Calculated properties

Formula; Symmetry; System; Method; Remark; Result
W on Ga's site near the interface of amorphous SiO2 on amorphous InGaZnO4; -; 6.1 Å into the amorphous InGaZnO4 from interface 1; HSE06; "one site in one model; one charge is only metastable; the glass itself may hold the carrier; includes a wider rearrangement of the stack; an unsure charge correction; this method missed its lab check"; (+3/+2) charge transition level above the a-InGaZnO₄ VBM 2.70 eV
the gas-phase ion-pair formation e⁻ + Ru(CO)(PH3) → Ru(PH3)⁻ + CO⁺ + e⁻; -; -; PBE0-D3(BJ)//ωB97X-D3(BJ); "not checked against measurements; a ground state's spin is unsure"; thermochemical onset at 0 K 15.68 eV
a-SiO₂ with 4.1 OH/nm²; -; etch step (*O)2SiF2 + HF(g) + HF(g) → (*O)SiF3 + *OH + HF(g) (HF breaking the Si-O back bond, with a second HF as the proton's relay), initial Si site coordination: 2 F at 1.58/1.58 Å + 2 O at 1.59/1.61 Å, A_cell = 1.45 nm²; RPBE//r²SCAN+rVV10; "r2SCAN+rVV10 missed its lab check on barriers; a better way to the gas may need less; one patch of a glass that a learned potential made; one site of one small amorphous model; the reference surface relaxed to a lower form; the surface is metastable, as it has a lower form"; overall barrier including desorption (largest rise from any state to a later one) 1.22 eV
amorphous multicomponent oxide with In, Ga and Zn cations in a mole ratio of 1:3:2; -; "Ga atom (bonded to 4 O; 3.79 Å from the defect) at an O vacancy holding two H (charge +2; as one H on metal and a hydroxyl; the missing O was bonded to 2 Ga and 1 Zn; nearest metals Ga at 1.9 Å, Ga at 2.0 Å, Zn at 2.9 Å, Ga at 3.3 Å and Ga at 3.3 Å)"; LAK on r²SCAN geometries; "such values missed their lab check; a learned potential made the glass"; NQCC C_Q for Ga-71 -8.7 MHz
formation of SiI* and Me-amd* from SiIN(C(CH₃)(NCH₃))(CH₃)* on the Si-terminated (011) facet of RhSi in the MnP structure (indexed with b < a < c); -; Me-amd: N,N'-dimethylacetamidinate; optB88-vdW//rev-vdW-DF2; the same calculation in rev-vdW-DF2 missed its lab check; barrier height from the adsorbed reactant to the transition state 0.64 eV
La in place of Hf paired with a vacancy of O at the 180° domain wall on (010) in polar orthorhombic (Pca21) Hf0.5Zr0.5O2; -; with the tetragonal pattern reversed and the polar layers in register, which is locally Pbca, cations ordered in planes that alternate along c, charge +1, defect at (0, 0, 0) and (0.25, -0.25, -0.25) of the non-polar parent's cell, 3-fold O site, one defect per 53 Å² of wall; r²SCAN+rVV10; the defect changes its form as the wall passes; "shortest bond length of La at its most favourable position at the domain wall 2.35 Å; q_Bader(La) at the most stable domain-wall site 2.15 e"
rutile TiO2 with 1 Y for Ti and 1 Cl for O in 8 formula units; -; lowest arrangement found, stress-free, space group Cm, the ideal rutile cell's axes a ≤ b; r²SCAN+rVV10; "not checked against measurements; its symmetry isn't settled"; "a 4.791 Å; unit cell parameter b 4.791 Å; c lattice parameter 3.045 Å; V/f.u. 34.79 Å3; largest deviation of α, β or γ from 90° 5.6 degrees"
pristine Ru(0001); -; "H2 adsorbed on a full inhibitor layer of acetic acid (bound by AcOH → C2H3O2* + ½ H2; 7.6 per nm²), 1.57 nm² supercell"; r²SCAN+rVV10; "this method missed its lab check on layers' densities and losses; includes a rearrangement of the surface"; adsorption energy of the intact molecule, negative when bound -0.17 eV
amorphous multicomponent oxide with In, Ga and Zn cations in a mole ratio of 2:1:1; -; "O atom (bonded to 2 In, 1 Ga and 1 Zn; 2.63 Å from the defect) at an O vacancy (charge 0; the missing O was bonded to 2 In and 2 Zn; nearest metals Zn at 1.6 Å, Zn at 1.9 Å, In at 2.1 Å, In at 2.5 Å and Ga at 3.4 Å)"; r2SCAN; "such values missed their lab check; a learned potential made the glass"; "oxygen-17 quadrupolar coupling C_Q -1.76 MHz; ηQ 0.43"
added aluminum atom in amorphous SiO₂ of low density; -; energetically preferred site of each cell, arithmetic mean over cells; r²SCAN+rVV10 on r²SCAN geometries; "not checked against measurements; the glass is a bond-switching model"; trap level Et − Ev (+/0) 4.03 eV
adsorbed Mo cluster of size n = 6 on an isolated MoS₂ monolayer with a 1/16 fraction of S vacancies in its top S plane; -; lowest-energy structure found, unreacted with the surface; rev-vdW-DF2; the same calculation in r2SCAN+rVV10 missed its lab check; "energy per atom relative to the bulk metal 2.08 eV; average energy per atom needed to remove all atoms of the cluster from the surface to vacuum as free atoms 4.68 eV"
ZnInGaO4; R3m; Y on Ga's site, ordered model, neutral, 1e20 defects/cm³, 300 K, relaxation-time approximation; r²SCAN + T-matrix and Boltzmann transport; "this method missed its lab check; the real, disordered material conducts heat much less well"; "phonon frequency f_50 at 50% of the accumulated κph 1.6 THz; cutoff phonon mean free path for 50% accumulation of κ_lat 230 nm"
reaction of GeCl₄ with CH₃OH to form GeCl₃OCH₃ and HCl in the gas phase; -; -; ωB97X-D3(BJ); -; "activation entropy at 298 K and 1 bar relative to the separated reactants on the singlet surface -152.6 J/(mol K); vibrational zero-point component of Δ‡H on the singlet PES referenced to the separated reactants -3.9 kJ mol⁻¹"
amorphous InGaO_x (In/Ga = 1/2); -; "O atom (neighbours Ga at 1.83 Å (which has 5 O), Ga at 1.86 Å (4 O), In at 2.37 Å (3 O); 3.74 Å from the defect) at an O vacancy holding one H (charge -1; as H on metal; the missing O was bonded to 1 In and 3 Ga; nearest metals In at 2.0 Å, Ga at 2.1 Å, Ga at 2.2 Å, Ga at 2.4 Å and Ga at 3.2 Å)"; LAK on r²SCAN geometries; "such values missed their lab check; a learned potential made the glass; metals trap two of the electrons, and in HSE06 such forms are almost never as stable as charge +1"; "oxygen-17 quadrupolar coupling C_Q 3.66 MHz; ηQ 0.47"
reaction in which H₂O₂ oxidizes the Si-Si bond of the silicon model cluster Si(OH)₂F-SiH₃ in water; -; with 3 extra water molecules treated explicitly, 1 mol L⁻¹ etchant, oxidation via a multistep mechanism; DLPNO-CCSD(T)/CBS//B3LYP-D4 plus ωB97M-V/SMD solvation; "this method missed its lab check; in ωB97M-V/SMD it lies below a neighboring minimum, so is no barrier from that side"; ΔG‡(TS1) vs. separated reactants (Si–O formation + H transfer, 25 °C) 56.8 kJ mol⁻¹
the reactant complex of the gas-phase abstraction Cu(dmap)2 + H → Cu(CH3N(CH2)CH2CH(CH3)O)(dmap) + H2; -; "singlet; dmap: 1-dimethylamino-2-propoxide"; PBE0-D3(BJ)//ωB97X-D3(BJ); not checked against measurements; enthalpy change from the free reactants at 298 K -68.2 kJ mol⁻¹
Si; -; ruthenium in an interstitial position, charge -1, spin 1/2, about D2d symmetry, nucleus: Si with 4 Si at 2.31 to 2.38 Å and 1 Ru at 2.44 Å, 2.44 Å from the atom with the most spin, mean of 4 alike; DD-PBE0 on HSE06 geometries; the isotropic part lacks core polarization; "isotropic hyperfine interaction with the ²⁹Si nucleus -6.40 MHz; anisotropic ²⁹Si hyperfine constant b (A∥ = a + 2b) -8.47 MHz"
C2H2 adsorbed on Rh(211); -; -; rev-vdW-DF2; this method missed its lab check on binding energies; "ΔG of adsorption at 200 °C and a pressure of 10 Pa, harmonic adsorbate model -1.90 eV; ΔG of adsorption at 300 °C and a pressure of 10 Pa, harmonic adsorbate model -1.64 eV; ΔG of adsorption at 400 °C and a pressure of 10 Pa, harmonic adsorbate model -1.38 eV"
Σ3 [11̄0] asymmetric tilt grain boundary with (551̄)/(117) boundary planes in fcc Ag; -; -; RPBE; "not checked against measurements; a lower structure may exist"; work of separation, W_sep 1.06 J/m2
unsupported 3-cation-layer HfO₂ (110) slab cleaved from the centrosymmetric orthorhombic Pbcn phase; -; Miller indices referred to a 4.9 × 5.7 × 5.2 Å cell, clean surface; r²SCAN+rVV10; not checked against measurements; "mean cation–O bond length for 2-coordinate O at the surface 1.98 Å; mean net Bader charge of surface O coordinated to 2 metal atoms -1.25 e; mean cation–O bond length for 3-coordinate O at the surface 2.08 Å; mean net Bader charge of surface O coordinated to 3 metal atoms -1.34 e"
dissociation of adsorbed Al(CH₃)F₂ into Al(CH₃)F* and F* on Al-terminated Al₃Ta(110); -; -; rev-vdW-DF2; -; "length of the breaking Al-F bond in the transition state 2.66 Å; rigid-slab imaginary frequency at the first-order saddle point, given as a positive number 106 1/cm; zero-point energy correction to the forward activation energy -0.02 eV"
amorphous multicomponent oxide with In, Ga and Zn cations in a mole ratio of 2:1:2; -; "Zn atom (neighbours O at 1.97, 1.97, 1.98 and 2.16 Å; nearest metal Ga at 2.69 Å; 2.2 Å from the defect) at an O vacancy (charge +2; the missing O was bonded to 1 Ga and 3 Zn; nearest metals Ga at 1.8 Å, Zn at 2.0 Å, Zn at 2.2 Å, Zn at 2.7 Å and In at 3.6 Å)"; HSE06 ΔSCF on r²SCAN geometries; "not checked against measurements; a learned potential made the glass; without the cell's charged background, about 0.2 eV higher per unit of positive charge"; Zn 2p BE shift vs. mean Zn BE of the defect-free film 0.52 eV
amorphous GaZnO_x (Ga/Zn = 5/1); -; "O atom (bonded to 3 Ga; 4.00 Å from the defect) at interstitial H (charge -1; as H on metal; nearest metals Zn at 1.7 Å, Ga at 1.7 Å, Zn at 3.1 Å, Ga at 3.2 Å and Zn at 3.2 Å)"; r2SCAN; "such values missed their lab check; a learned potential made the glass; usually not the lowest form at this charge; includes a lasting rearrangement of the glass"; "oxygen-17 quadrupolar coupling C_Q 5.79 MHz; ηQ 0.26"
gaseous Mo(NMe2)2; -; name: bis(dimethylamido)molybdenum; ωB97X-D3(BJ); -; "center–ligand internuclear distance R(Mo–N) 1.968 Å; bond angle ∠(N–Mo–N) 140 degrees"
interstitial Cu solute atom in hydrogenated amorphous silicon carbonitride SiCN:H (21% H); -; net charge +1, Fermi energy at midgap, cell average over ground-state sites; r²SCAN+rVV10 on r²SCAN geometries; "not checked against measurements; the glass is a bond-switching model; the guest binds to a flaw of the glass in some cells; the glass settled further in some cells"; "E_sol vs. bulk Cu 1.11 eV; E_sol (ref. free Cu atom) -3.03 eV"
gaseous MnF⁺; -; cation of: manganese monofluoride; ωB97M-V//ωB97X-D3(BJ); -; 2S+1 (ground state) 6
4H-SiC; -; defect pair of an aluminum-for-silicon substitution and the carbon vacancy, 4H polytype, charge 0, spin 1/2, on the hexagonal site of C and the quasi-cubic site of Si, about Cs symmetry, nucleus: Si with 3 C at 1.87 to 1.88 Å, with the most spin; HSE06; -; "atomic spin population (Voronoi partitioning) 0.388 electrons; integrated s spin density inside the atomic PAW sphere 0.040 electrons; p-projected spin magnetization within the atom's PAW sphere 0.147 electrons; integrated d spin density inside the atomic PAW sphere 0.002 electrons"
V_O defect in amorphous In-Ga oxide, In/Ga = 1/1; -; 180-atom model no. 1, EF = E_CBM, chemical potential from ½O₂; HISS; "a learned potential made the glass; not checked against measurements"; E_f at the most stable site (q = 0) 2.38 eV
one platinum atom on an unsupported 1H-phase NbS₂ monolayer with one sulfur vacancy on the upper side; -; relaxed adsorption geometry, approach from above; rev-vdW-DF2; -; "Bader charge of Pt -0.59 e; m_Hirshfeld(Pt) 0.00 μ_B; total spin magnetic moment 0 μ_B; d_min(Pt–Nb) 2.58 Å"
YF₃(010); -; reaction Y(hfac)2* + F* + Hhfac(g) → Y(hfac)3* + HF(g) at a top Y atom (originally bonded to 8 F), 1.66 nm² surface cell; r²SCAN+rVV10; "not checked against measurements; a state may be metastable; crowded by its periodic images"; reaction energy ΔE for taking up the ligand 1.39 eV
anatase TiO2 with 2 Bi for Ti and 1 O vacancy in 16 formula units; -; lowest arrangement found, stress-free, space group P-1; r²SCAN+rVV10; "not checked against measurements; the anatase cell is partly reconstructed"; "mean bond distance around Ti 1.937 Å; Ti-site ECoN 5.6; mean bond distance around Bi 2.226 Å; Bi-site ECoN 5"
Heusler Ni₂HfAl; -; (110) single crystal, transport along [11̄0], fully diffuse surface scattering (p = 0); r²SCAN + a Boltzmann size-effect model; "not checked against measurements; its bulk resistivity comes from a calculation that missed its lab check"; "electrical resistivity as a 5 nm thin film at 295 K 54.3 uOhm cm; electrical resistivity as a 10 nm thin film at 295 K 45.8 uOhm cm; electrical resistivity as a 20 nm thin film at 295 K 41.9 uOhm cm"